Calculated properties

Mo(110) (clean surface), F atom (bonded to Mo; one of 2 alike) of intact adsorbed MoF6, coverage 0.89 per nm² | r2SCAN+rVV10 (remark: at best metastable, as a reacted form is lower) | interatomic distance between bonded F and Mo atoms: 1.86 Å | vertical offset Δz from the highest non-H atom of the pre-adsorption surface: 4.5 Å
W(110) (clean surface), F atom (in F4Mo; bonded to Mo) of reacted MoF6 (split into F4Mo (on W) and 2 × F (on W)), coverage 0.88 per nm² | r2SCAN+rVV10 (remark: other products may be lower) | interatomic distance between bonded F and Mo atoms: 1.88 Å | vertical offset Δz from the highest non-H atom of the pre-adsorption surface: 3.2 Å
bare Al(111), F atom (in F5Mo; bonded to Mo, and to Al of the surface; one of 4 alike) of the adsorbed product of the step MoF6 → MoF5* + F*, coverage 0.91 per nm² | r2SCAN+rVV10 (remark: the product may have lower forms) | interatomic distance between bonded F and Mo atoms: 2.11 Å | F(adsorbate)-Al(surface) bond distance: 1.82 Å | vertical offset Δz from the highest non-H atom of the pre-adsorption surface: 2.2 Å
hydroxyl-terminated α-Al2O3(0001) at a bridging OH coverage of 15.3 nm⁻², F atom (in F3Mo; bonded to Mo; accepting an H bond from O; one of 3 alike) of the adsorbed product of the step O-H* + (O)2MoF4* → (O)3MoF3* + HF (earlier: MoF6 binds at O-H and loses F as HF, then the grafted group loses F as HF to another O-H), coverage 0.73 per nm² | r2SCAN+rVV10 (remark: the product may have lower forms) | interatomic distance between bonded F and Mo atoms: 1.94 Å | r(H···A) as hydrogen-bond acceptor from O–H: 1.76 Å | vertical offset Δz from the highest non-H atom of the pre-adsorption surface: 2.1 Å
adsorbate-free cubic-phase TaN(100) with structural distortion, F atom (bonded to Mo; 3.4 Å above the adsorbate-free surface's top heavy atom) of intact adsorbed MoF6, coverage 0.65 per nm² | r2SCAN+rVV10 (remark: the thin slab distorts; the surface is metastable, as it has a lower form; at best metastable, as a reacted form is lower) | interatomic distance between bonded F and Mo atoms: 1.91 Å
clean C54-TiSi2(001), F atom (in F4Mo; bonded to Mo; one of 2 alike) of reacted MoF6 (split into F4Mo (on Si and Ti) and 2 × F (on Ti)), coverage 0.64 per nm² | r2SCAN+rVV10 (remark: the thin slab distorts; the surface is metastable, as it has a lower form; other products may be lower) | interatomic distance between bonded F and Mo atoms: 1.89 Å | vertical offset Δz from the highest non-H atom of the pre-adsorption surface: 2.6 Å
hydroxylated (-111) surface of monoclinic HfO2 with 2.3 terminal and 2.3 bridging OH groups per nm², F atom (in F4HMoO; bonded to Mo, and to Hf of the surface; one of 2 alike) of the adsorbed product of the step O-MoF5* + H2O → O-MoF4(OH)* + HF (earlier: MoF6 binds at O-H and loses F as HF), coverage 0.76 per nm² | r2SCAN+rVV10 (remark: the product may have lower forms) | interatomic distance between bonded F and Mo atoms: 2.17 Å | F(adsorbate)-Hf(surface) bond distance: 2.14 Å | vertical offset Δz from the highest non-H atom of the pre-adsorption surface: -0.2 Å
β-Si3N4(0001) with 6.0 NH2 and 6.0 NH per nm², F atom (in F4H2MoN; bonded to Mo; accepting an H bond from N; one of 3 alike) of the adsorbed product of the step N-MoF5* + NH3 → N-MoF4(NH2)* + HF (earlier: MoF6 binds at N-H and loses F as HF), coverage 0.67 per nm² | r2SCAN+rVV10 (remark: the product may have lower forms) | interatomic distance between bonded F and Mo atoms: 1.91 Å | r(H···A) as hydrogen-bond acceptor from N–H: 2.15 Å | vertical offset Δz from the highest non-H atom of the pre-adsorption surface: 1.5 Å